Calculated properties

Pt3SSe3Te2 in Cm, -1% biaxial strain in the (001) plane | PET-OMat-S (machine-learned potential) (remark: doubtful: it relaxed to a cell whose proportions differ from the given one's by over 8%) | volume 23.2 Å³/atom
PbLa2I2 in R-3m, no. 166, -0.5% biaxial strain in the (001) plane | M05-2X | calculated smallest direct gap 3.032 eV | median energy of the optical transitions 6.032 eV
hexagonal NbB2, +1.5% shear strain between [11-20] and [0001] | SevenNet-l3i5 (machine-learned potential) | energy relative to the unstrained cell 1.044 meV/atom | shear stress 2.373 GPa
AuAg2K3As2 in C2/m, no. 12, -1.2% biaxial strain in the (001) plane | HSEsol | calculated band gap 1.39 eV